r²SCAN+U run on WO2F [C2/c], at 600 kelvin finished: phonon frequency below which 50% of the heat is carried for a grain size of 100 nm = 109 cm-1, phonon frequency below which 90% of the heat is carried for a grain size of 100 nm = 370 cm-1
DFT-r2SCAN run on DyVO4 [I41/amd], at 300 kelvin finished: phonon frequency below which 50% of the heat is carried for a grain size of 100 nm = 77 cm-1, phonon frequency below which 90% of the heat is carried for a grain size of 100 nm = 286 cm-1
DFT-r2SCAN run on Y3RhO6 [R-3], at 300 kelvin finished: phonon frequency below which 50% of the heat is carried for a grain size of 100 nm = 87 cm-1, phonon frequency below which 90% of the heat is carried for a grain size of 100 nm = 204 cm-1
DFT-r2SCAN run on CeHf7O16 [P-1], at 300 kelvin finished: phonon frequency below which 50% of the heat is carried for a grain size of 100 nm = 72 cm-1, phonon frequency below which 90% of the heat is carried for a grain size of 100 nm = 217 cm-1
DFT-r2SCAN run on CaTa2O6 [C2/m], at 600 K finished: phonon frequency below which 50% of the heat is carried for a grain size of 100 nm = 80 cm-1, phonon frequency below which 90% of the heat is carried for a grain size of 100 nm = 432 cm-1
r²SCAN+rVV10 run on Ba3Sb2O [Pbam], at 300 K finished: phonon frequency below which 50% of the heat is carried for a grain size of 100 nm = 39 cm-1, phonon frequency below which 90% of the heat is carried for a grain size of 100 nm = 90 cm-1
DFT-r2SCAN run on Na2BeB2O5 [C2/c], at 600 kelvin finished: phonon frequency below which 50% of the heat is carried for a grain size of 100 nm = 104 cm-1, phonon frequency below which 90% of the heat is carried for a grain size of 100 nm = 682 cm-1
DFT-r2SCAN run on CuCo3Sn2S8 [Imm2], at 600 kelvin finished: phonon frequency below which 50% of the heat is carried for a grain size of 100 nm = 57 cm-1, phonon frequency below which 90% of the heat is carried for a grain size of 100 nm = 148 cm-1
DFT-r2SCAN run on Dy3CuSiS7 [P63], at 300 K finished: phonon frequency below which 50% of the heat is carried for a grain size of 100 nm = 44 cm-1, phonon frequency below which 90% of the heat is carried for a grain size of 100 nm = 118 cm-1
DFT-r2SCAN run on BaTeO4 [P21/c], at 600 kelvin finished: phonon frequency below which 50% of the heat is carried for a grain size of 100 nm = 54 cm-1, phonon frequency below which 90% of the heat is carried for a grain size of 100 nm = 366 cm-1
r²SCAN+U run on MgCrF6 [R-3], at 300 kelvin finished: phonon frequency below which 50% of the heat is carried for a grain size of 100 nm = 89 cm-1, phonon frequency below which 90% of the heat is carried for a grain size of 100 nm = 322 cm-1
r²SCAN+U run on Mg3Fe2O7 [Cmc21], at 600 kelvin finished: phonon frequency below which 50% of the heat is carried for a grain size of 100 nm = 87 cm-1, phonon frequency below which 90% of the heat is carried for a grain size of 100 nm = 390 cm-1
r²SCAN+U run on VMoF6 [R-3], at 300 kelvin finished: phonon frequency below which 50% of the heat is carried for a grain size of 100 nm = 80 cm-1, phonon frequency below which 90% of the heat is carried for a grain size of 100 nm = 224 cm-1
r²SCAN+U run on Mn2(HPO3)F2 [Pnma], at 600 kelvin finished: phonon frequency below which 50% of the heat is carried for a grain size of 100 nm = 61 cm-1, phonon frequency below which 90% of the heat is carried for a grain size of 100 nm = 218 cm-1
DFT-r2SCAN run on Mg2OSe [Pmmn], at 600 K finished: phonon frequency below which 50% of the heat is carried for a grain size of 100 nm = 117 cm-1, phonon frequency below which 90% of the heat is carried for a grain size of 100 nm = 408 cm-1
r²SCAN+U run on La2CoGeO6 [P21/c], at 300 kelvin finished: phonon frequency below which 50% of the heat is carried for a grain size of 100 nm = 66 cm-1, phonon frequency below which 90% of the heat is carried for a grain size of 100 nm = 276 cm-1